## a-Al$_{2}$O$_{3}$ slab with 7.2 surface OH per nm², reaction OH* + PhPO3H2 → C6H6O3P* + H2O (PhPO3H2 = phenylphosphonic acid), 1.11 nm² supercell
ωB97M-V//r2SCAN+rVV10 results
remark: r2SCAN+rVV10 missed its lab check on barriers; one patch of a glass that a learned potential made; the slab has a lower form
transition-state energy referenced to the reactants at infinite separation: -2.09 eV

## bare W(110), reaction Mo(PhEt)2 → C16H19Mo* + H* (by C-H scission; Mo(PhEt)2 = bis(ethylbenzene)molybdenum) at a full inhibitor layer of acetic acid (bound by AcOH → C2H3O2* + ½ H2; 7.4 per nm²), 1.48 nm² cell
rev-vdW-DF2//r2SCAN+rVV10 results
remark: not checked against measurements; a structure isn't fully relaxed; from a constrained structure, not a true saddle; the inhibitors move aside, over an unknown barrier
transition-state energy referenced to the reactants at infinite separation: 4.72 eV
barrier height measured from the adsorbed state: 5.35 eV
transition-state destabilization by the inhibitor (positive if raised), inhibited minus uninhibited surface at their respective best sites: 7.97 eV